- bare low-quartz SiO₂(0001) closed by Si-O-Si bridges, band of the rock of CH3 bonded to Si (mixed with the antisymmetric Si-C stretch of CH3 bonded to Si; the 2nd highest in wavenumber of 3 such; 2 modes per cell) at the reacting site after the step SiMe3(NMe2) → SiMe3* + NMe2*, cell area 1.4 nm²: GGA-PBEsol (remark: not checked against measurements; the product may have lower forms; rough, from few k-points) IR band intensity per simulation cell (sum over both field directions parallel to the surface) 68 km/mol
- clean Mo(110), band of the wag of CH2 bonded to C and two Mo (mixed with the wag of CH2 bonded to C and three Mo; one mode per cell) at the reacting site after the step Et* → CH2=CH2* + H* (earlier: Et is adsorbed alone), cell area 1.1 nm²: r2SCAN+rVV10 (remark: not checked against measurements; the product may have lower forms) surface-normal component of the infrared intensity per cell 3.4 km/mol